Crystal, Symmetry, Functional, ΔE_f [eV/atom]
NaLiSeO₄, I4̄, DFT-PBEsol, -1.4
YRhPO, P4/nmm, MACE-MPA-0 (machine-learned potential), -2.1